| Compound | Symmetry | experimental value | Functional | Result |
|---|---|---|---|---|
| GaIn3O6 | R-3 | - | r²SCAN | density 6.93 g/cm³; energy above competing phases 19 meV/atom; cohesive energy 4.57 eV/atom |
| CrNbSi | P-62m | density = 6.6 g/cm³ (Fe2P type, direct density measurement) | r²SCAN | density 6.52 g/cm³; energy above competing phases 29 meV/atom; cohesive energy 5.31 eV/atom; states at Fermi level 0.48 per eV per atom |
| RhFeZnO4 | Imma | - | r2SCAN+U | density 6.29 g/cm³; energy above competing phases -3 meV/atom |
| TlSr4O5 | I4/m | - | r2SCAN+rVV10 | density 6.27 g/cm³; energy above competing phases 39 meV/atom; cohesive energy 5.01 eV/atom; states at Fermi level 0.12 per eV per atom |
| FeBi2S4 | Pnma | - | r²SCAN | density 6.24 g/cm³; energy above competing phases 67 meV/atom; cohesive energy 3.40 eV/atom |
| FeBi2NaO6 | R3 | - | r2SCAN+U | density 7.60 g/cm³; energy above competing phases 46 meV/atom |
| AlAuY2 | Amm2 | - | r²SCAN | density 6.85 g/cm³; energy above competing phases 30 meV/atom; cohesive energy 4.51 eV/atom; states at Fermi level 0.69 per eV per atom |
| Mn3Mg2O8 | P63mc | - | r2SCAN+U | density 4.28 g/cm³; energy above competing phases 21 meV/atom |
| K2TiO3 | Cmcm | density = 3.1 g/cm³ (orthorhombic, 298 K) | r2SCAN+U | density 3.03 g/cm³; energy above competing phases -51 meV/atom |
| ZrS | P4/nmm | - | r²SCAN | density 5.69 g/cm³; energy above competing phases 197 meV/atom; states at Fermi level 0.67 per eV per atom |
| Ni5BaSb3 | Cmcm | - | r²SCAN | density 8.02 g/cm³; energy above competing phases 12 meV/atom; cohesive energy 4.04 eV/atom; states at Fermi level 0.55 per eV per atom |
| Y2Cu17 | R-3m | - | r²SCAN | density 8.20 g/cm³; cohesive energy 4.03 eV/atom; states at Fermi level 0.441 per eV per atom |
| NiCuCa2N2 | Pmmm | - | r²SCAN | density 4.29 g/cm³; energy above competing phases 2 meV/atom; cohesive energy 4.42 eV/atom; states at Fermi level 0.22 per eV per atom |
| Y5Ge3C | P63/mcm | - | r²SCAN | density 5.52 g/cm³; energy above competing phases 34 meV/atom; cohesive energy 5.29 eV/atom; states at Fermi level 0.70 per eV per atom |
| AlAgPd2 | P4/mmm | - | r²SCAN | density 9.59 g/cm³; energy above competing phases 2 meV/atom; cohesive energy 4.29 eV/atom; states at Fermi level 0.28 per eV per atom |
| In4SnSe4 | Pa-3 | - | r²SCAN | density 5.52 g/cm³; energy above competing phases -9 meV/atom; cohesive energy 3.17 eV/atom |
| HoCoGe3 | I4mm | - | r²SCAN | density 8.48 g/cm³; energy above competing phases 39 meV/atom; states at Fermi level 0.29 per eV per atom |
| Pt2TlSe3 | P-3m1 | - | r2SCAN+rVV10 | density 9.95 g/cm³; energy above competing phases -63 meV/atom; cohesive energy 4.25 eV/atom |
| Ca4MnFe3O10 | P21/c | - | r2SCAN+U | density 4.05 g/cm³; energy above competing phases 7 meV/atom |
| PdAs3 | Im-3 | - | r²SCAN | density 6.69 g/cm³; energy above competing phases 49 meV/atom; cohesive energy 3.39 eV/atom; states at Fermi level 0.55 per eV per atom |
| InTc2Zr3 | P4/mmm | - | r²SCAN | density 8.41 g/cm³; energy above competing phases -14 meV/atom; cohesive energy 5.79 eV/atom; states at Fermi level 0.56 per eV per atom |
| AgIn2PSe2 | I-4m2 | - | r2SCAN+rVV10 | density 5.42 g/cm³; energy above competing phases 16 meV/atom; cohesive energy 3.34 eV/atom |
| Ga4Sb2O9 | Pbam | - | r²SCAN | density 5.77 g/cm³; energy above competing phases -2 meV/atom; cohesive energy 4.66 eV/atom |
| Ta2BaO6 | Fm-3m | Ta2BaO6 (hexagonal, P6/mmm): density = 7.65 g/cm³ (experimental density) | r²SCAN | density 7.79 g/cm³; energy above competing phases 76 meV/atom; cohesive energy 7.10 eV/atom |